DFT results

| formula | symmetry | case | method | computed band gap [eV] |
|---|---|---|---|---|
| Sc2InAlN4 | P4mm, no. 99 | - | DFT-LDA | 0.17 |
| Rh2Cu3 | R-3m, no. 166 | (0001)-plane biaxial strain: +1% | DFT (PBEsol) | 0.00 |